First-principles data

At the LAK on r²SCAN geometries level, a Zn atom (bonded to 4 O; 2.58 Å from the defect) at interstitial H (charge +1; as a hydroxyl; nearest metals Ga at 2.3 Å, Ga at 2.4 Å, Zn at 2.6 Å, Zn at 2.6 Å and Ga at 2.9 Å) in non-crystalline InGaZnO₄ (remark: such values missed their lab check; a learned potential made the glass; the sign means little, as η is near 1) shows a ⁶⁷Zn NMR quadrupolar coupling parameter C_Q of 19.3 MHz. At the transition-state theory on HSE06-D3(BJ)//r²SCAN+rVV10 level, bis(cyclopentadienyl)dimethylhafnium adsorbed on a full inhibitor layer of bis(dimethylamino)dimethylsilane (bound by SiMe2(NMe2)2 + H* → SiC4H12N* + C2H7N; 2.1 per nm²) on amorphous SiO₂ film surface with an areal OH density of 4.1/nm² (1.45 nm² supercell) (remark: not checked against measurements; one patch of a glass that a learned potential made; the slab has a lower form; with estimated vibrations) shows an activation energy of non-dissociative desorption at 250 °C (Arrhenius) of 0.80 eV, a log10 of the rate coefficient for molecular desorption in s⁻¹ at 150 °C of 8.2, a log10 of the rate coefficient for molecular desorption in s⁻¹ at 250 °C of 10.0 and a log10 of the rate coefficient for molecular desorption in s⁻¹ at 350 °C of 11.3. According to rev-vdW-DF2, an ordered monolayer of the carboxylic acid C9H18O2 (R-COOH → RCOO* + ½ H2, R = octyl) on adsorbate-free Ru(0001) surface (areal density 4.54 nm⁻², 2-molecule supercell) (remark: this kind of calculation missed its lab check; such tilts were far too large) has an average chain tilt angle with respect to the surface normal of 40 degrees.